Calculated properties

## Ti4SnSe8 (R-3m)
r2SCAN results
stiffness coefficient c11: 103 GPa
stiffness coefficient c12: 20.7 GPa
stiffness coefficient c13: 18.4 GPa
stiffness coefficient c33: 46.5 GPa
stiffness coefficient c44: 21.2 GPa
stiffness coefficient c14: -8.9 GPa

## orthorhombic NiScO4B (Pmc2_1)
r²SCAN+U results
stiffness coefficient c11: 239 GPa
stiffness coefficient c12: 104 GPa
stiffness coefficient c13: 94.4 GPa
stiffness coefficient c22: 312 GPa
stiffness coefficient c23: 130 GPa
stiffness coefficient c33: 277 GPa

## monoclinic SnZnO2 (C2/m)
r2SCAN results
stiffness coefficient c44: 29.6 GPa
stiffness coefficient c55: 27.1 GPa
stiffness coefficient c66: 4.4 GPa
stiffness coefficient c15: 3.8 GPa
stiffness coefficient c25: 5.4 GPa
stiffness coefficient c35: 26.3 GPa

## triclinic C3H3O2N4I (P-1)
r²SCAN+rVV10 results
stiffness coefficient c45: -1.5 GPa
stiffness coefficient c46: 5.6 GPa
stiffness coefficient c56: -0.5 GPa

## Ti3Mn (Immm)
r2SCAN results
stiffness coefficient c44: 83.8 GPa
stiffness coefficient c55: 76.9 GPa
stiffness coefficient c66: 48.6 GPa

## MnCo (Cmmm)
r2SCAN results
stiffness coefficient c11: 235 GPa
stiffness coefficient c12: 108 GPa
stiffness coefficient c13: 123 GPa
stiffness coefficient c22: 310 GPa
stiffness coefficient c23: 34.4 GPa
stiffness coefficient c33: 298 GPa

## monoclinic SnMnCu2Te2Se2 (C2)
r²SCAN+rVV10 results
stiffness coefficient c44: 28.9 GPa
stiffness coefficient c55: 18.6 GPa
stiffness coefficient c66: 27.7 GPa
stiffness coefficient c15: -6.0 GPa
stiffness coefficient c25: 0.4 GPa
stiffness coefficient c35: 8.3 GPa

## monoclinic Ta4SrS8 (C2/m)
r2SCAN results
remark: elastically unstable
stiffness coefficient c44: -4.1 GPa
stiffness coefficient c55: 16.3 GPa
stiffness coefficient c66: 54.0 GPa
stiffness coefficient c15: -1.0 GPa
stiffness coefficient c25: -0.6 GPa
stiffness coefficient c35: -0.3 GPa